DD-RSH-CAM predicts that the point defect Al_Sb in orthorhombic antimony selenide (4c Wyckoff site, 5 Se neighbors, mean distance 2.84 Å) has a closest aluminum–selenium distance, charge state 0 of 2.37 Å and an Al displacement from the ideal lattice site, charge state 0 of 0.63 Å.
r2SCAN gives interstitial Al in MgZn7Se8 (space group F-43m) (an ordered alloy) (remark: the guest may have taken a host atom's site) a closest aluminum–selenium distance, charge state +3 of 2.38 Å and a closest aluminum–zinc distance, charge state +1 of 2.42 Å.